First-principles data

RuSbTe [P2_1/c], on the lattice of RuAsTe
functional: DD-RSH-CAM+SOC
theoretical band-gap energy: 1.4 eV
observed: unstrained RuSbTe (P21/c): band gap 0.5 eV

ScAlN2 [P3m1], +2% biaxial strain in the (11-20) plane, other dimensions held
functional: OFR2
theoretical band-gap energy: 3.0 eV

Sn2HfSiO6 [R3], -3% biaxial strain in the (0001) plane
functional: sX-LDA
theoretical band-gap energy: 2.0 eV

Pd5Sn7 [I4mm]
functional: MN15-L
theoretical band-gap energy: 0.0 eV